Calculations on Tl4MnPbF12 in R-3m (at 6 GPa) with PBEsol yield a magnetic moment of 0.17 μB/atom.

With SCAN, we obtain for CdTaNO2 in P4mm a calculated Eg (direct) of 1.412 eV.

Calculations on Mg5Zn3 in Cmmm with PET-MAD-S 1.6 (machine-learned potential) yield a heat of formation of -0.06 eV per atom.

With HSE06, we obtain for InAlS2 in I-42d a conduction-band effective mass of 0.41 m_0.

With PET-OMat-S+D3(BJ) (machine-learned potential), we obtain for In2Ga5As7 in R3m an average volume per atom of 24.5 Å3/atom.

With revPBE0, we obtain for Ag4SF2 in I4/mmm a calculated Eg (direct) of 4.282 eV.

With MACE-MPA-0 (machine-learned potential), we obtain for Co2Cu7 in P-31m a K0 of 139 GPa.

With r2SCAN, we obtain for ilmenite-type zinc metastannate in R-3 (-1% axial strain in the [0001] direction) an average transverse strain of 0.218 %.

With BEEF-vdW, we obtain for Pt3TiTeSe7 in Cm (remark: doubtful: it relaxed to a cell whose proportions differ from the given one's by over 8%) a near-Fermi-level density of states (DOS, window half-width ≈ 0.4 eV) of 0.175 states/eV per atom.

With r2SCAN, we obtain for Hf2ZrO in Cc (ε_biax = -0.5% in the (001) plane) a near-Fermi-level density of states (DOS, window half-width ≈ 0.2 eV) of 0.303 states/eV per atom, a strain energy of 0.803 meV atom⁻¹ and an average in-plane stress (tensile positive) of -1.487 GPa.

Calculations on V3S3Se2Te in P3m1 with PBEsol+DMFT yield a largest screened d-shell local moment in the paramagnetic phase of 0.653 Bohr magnetons, a maximum equal-time d-shell moment of 1.919 Bohr magnetons and a ratio of the quasiparticle effective mass to the band mass of 1.584.

With PBEsol+SOC, we obtain for CoAgCuAl in Pmmm (using the PtAgCuAl cell parameters) a magnetic moment of 0.00 μB/atom.

Calculations on SrPd2GaAl in I-4m2 with r2SCAN yield a K0 of 79 GPa.

Experimentally, unstrained TiS2 (C6, P-3m1) has an optical gap of 0.7 eV (298 K, Ti1+xS2, x near 0). Calculations on 1T-titanium disulfide (+2% axial strain in the [0001] direction) with r²SCAN+D3(BJ) (remark: doubtful: the gap is so narrow that the bands may be crossed or inverted) yield a calculated E_gap of 0.13 eV.

With HSE06+D3, we obtain for GeCl3 in R-3 (at 1 GPa) a photon energy at which the absorption coefficient reaches 10 μm⁻¹ of 5.003 eV, a spectral reflectance at 589 nm of 7.784 %, a refractive index at 589 nm of 1.774, an Im(ñ) at 589 nm of 0.000, a refractive index at 193 nm of 2.267 and an Im(ñ) at 193 nm of 0.133.

With HSE06, we obtain for MgZnPt6 in Fm-3m (ε_biax = -2.4% in the (111) plane) an average volume per atom of 14.4 Å3/atom.

With HSE06, we obtain for YScZnIn in P4_2/mmc a near-Fermi-level density of states (DOS, window half-width ≈ 0.4 eV) of 0.505 states/eV per atom.

Calculations on AgAlGeS4 in I-4 with PBE0 yield a median photon energy hν for optical transitions of 8.329 eV.

With r2SCAN, we obtain for Al4ZrGeS10 in Amm2 (ε_biax = +0.5% in the (100) plane) a calculated Eg (direct) of 1.087 eV.

With PET-OMAD-S (machine-learned potential), we obtain for Ca2Ni2O5 in P4/mmm (ε_biax = +2.4% in the (110) plane) a strain energy of 10.19 meV atom⁻¹ and an average in-plane stress (tensile positive) of 6.005 GPa.

With N12, we obtain for K2PbMnV2O8 in P-3m1 (on the lattice of K2BaMnV2O8) a maximum site-projected spin moment of 4.387 Bohr magnetons.

Calculations on MgGeZn2O4 in I-42m with MACE-MPA-0 (machine-learned potential) yield a frequency of the lowest Γ-point optical mode (negative values denote imaginary frequencies) of 45.82 cm⁻¹.

Calculations on PtTiMoS6 in P3m1 with rev-vdW-DF2 yield an average volume per atom of 18.5 Å3/atom.

Calculations on Sc6PBi5 in C2/m with HSE06 (remark: doubtful: it includes the strain energy of another functional's geometry) yield a heat of formation of -0.96 eV per atom.